Compound  Space group  Case  Theory  Remark  Ionization energy [eV]
TlGaSe2 (thallium gallium diselenide)  I4/mcm  (100) facet, film 4.0 angstroms in thickness  LDA  -  5.82
SrYAgSSe2  Cmcm  (110) facet, film 3.9 angstroms in thickness  r²SCAN  -  4.94
Cd5SeTe4  I-4m2  (100) surface, 6.8 Å film  PBEsol+D3  -  5.31
NaGaAs  C2/m  (001) facet, film 14.2 angstroms in thickness  LAK  -  3.06
PbCd3S4  Cm  (010) surface, 6.3 Å film  HISS+SOC  -  5.87
NbCrTe5  P21/m  (010) facet, film 5.7 angstroms in thickness  GGA-PBEsol  -  4.55
Li2PdBr6  P-31m  two-dimensional (2D) nanosheet, 1 layer thick  HSE06+D3  -  7.85
Ga2SnTe  I-42d  (110) facet, film 10.9 angstroms in thickness  HLE16  -  5.46
CdI2-type calcium iodide  P-3m1  two-dimensional (2D) nanosheet, 1 layer thick  LDA  -  6.90
Na2HgSe2  I4/mmm  (110) facet, film 9.0 angstroms in thickness  HSE  -  5.61
TiHf2S6  P-31m  sheet, 2 layers  LDA  -  6.35
Rb2ReCl6  Fm-3m  (111) facet, film 11.5 angstroms in thickness  r²SCAN  not the ground state  5.81